Ni2 Pt9 Rh1 [No. 123] by GGA-PBEsol => density of states within about 0.4 eV of the Fermi energy 1.514 states/eV per atom, degree of spin polarisation around E_F -16.60 %, largest on-site spin moment 0.694 μB
Br1 H1 O1 Sr1 [No. 12], (010) surface, 4.2 Å slab by r²SCAN+D3(BJ) => calculated E_g^dir 4.960 eV
O6 Pb2 Ru1 Sr1 [No. 14], (001) surface, 4.1 Å slab by vdW-DF-cx (remark: doubtful: it includes the strain energy of another functional's geometry) => surface energy 0.94 J/m^2
As1 Ga3 In3 P5 [No. 6], Ge_Ga defect (site 1 of 3), 1 out of 6 by MACE-MPA-0+D3(BJ) (machine-learned potential) => substitution energy E_sub 1.20 eV
Fe1 Sb1 Zr1 [No. 186] by GGA-PBEsol => magnetic moment 0.31 μB per atom
Mo2 S6 W1, sheet by WC => IP 5.88 eV
In1 Pd1, (001) film, ~10 Å thick, outermost In replaced by Al by HSE => work function φ 4.46 eV
ordered Hg₀.₆Zn₀.₄Te [No. 8], Bi_Te defect (site 4 of 5), 1 out of 15 by HSE => substitution energy E_sub 1.93 eV
Hf1 Pt1 S6 Ti1 [No. 156], Hf_Pt× defect, supercell of 36 atoms by HSE06+D3 => mean outward NN displacement Δr around the defect 0.163 Å, displacement d_max of the most displaced host atom 0.240 Å
calcium-intercalated graphite (CaC₆), (101̄0) surface, 6.2 Å slab by PBEsol+D3(BJ) (remark: doubtful: it includes the strain energy of another functional's geometry) => surface energy 2.98 J/m^2
Cr1 Cu2 S4 [No. 111], sheet, 3 layers thick by HSE => calculated energy band gap 1.18 eV
Au1 Pd1 Y1 Zn5 [No. 12] by PET-MAD-S 1.6 (machine-learned potential) (remark: doubtful: the cell and its end members may not have kept one structure) => energy relative to the composition-weighted average of YAu₂Zn₅ and YPd₂Zn₅ in their Immm forms 3.780 meV/atom
Ag1 Cu3 Ni1 Rh1 [No. 139] by r²SCAN => magnetic moment 0.24 μB per atom
Cd2Zn4S3Se3 [P3m1], neutral Zn interstitial, 48-atom cell by DSH (remark: doubtful) => M_tot per cell 0.500 μB, largest on-site spin moment 0.138 μB
Ti3NbCo4Cu2 [Amm2] by HSE => calculated energy band gap 0.00 eV
Mo4 Nb2 W3 [No. 164], (101̄0) surface, 7.7 Å slab by r²SCAN => surface energy 3.37 J/m^2